First-principles data

At the r2SCAN molecular dynamics level, one impact of a neutral 5 eV H atom on Si(100)-2×1 fully covered by Cl-Si-Si-Cl dimers (incident along the normal, on a line that passes 1.91 Å from Si 1.2 Å below the top and 0.14 Å from Si 2.5 Å below the top, slab at 0 K) (remark: one trajectory, not a mean) shows a greatest depth of the H (below the host's highest atom, negative above it) of 1.46 Å, a closest approach of the projectile to any Cl atom of 1.67 Å, a closest approach of the projectile to any Si atom of 1.01 Å, a greatest recoil energy of any of the slab's Si atoms of 0.71 eV and a greatest recoil energy of any of the slab's Cl atoms of 0.01 eV.

At the r2SCAN molecular dynamics level, one impact of a neutral 5 eV H atom on bare monoclinic HfO2(-111) slab (incident along the normal, aimed at a point 0.1 Å from the highest Hf atom, on a line that passes 1.69 Å from O at the top and 0.10 Å from Hf 0.9 Å below the top, slab at 0 K) (remark: one trajectory, not a mean) shows a greatest depth of the H (below the host's highest atom, negative above it) of -0.34 Å, a closest approach of the projectile to any Hf atom of 1.25 Å, a closest approach of the projectile to any O atom of 1.67 Å, a greatest recoil energy of any of the slab's O atoms of 0.05 eV and a greatest recoil energy of any of the slab's Hf atoms of 0.11 eV.